Bismuth replacing hafnium (15-fold site) in Hf3AlN (Cmcm) (sublattice concentration 1/18) was studied in PET-OMat-S (machine-learned potential), where its energy of substitution equals 3.03 eV.
Within r2SCAN, Rh2ZnIn2 (P4/mbm) is found to have an E_f of -0.44 eV atom⁻¹.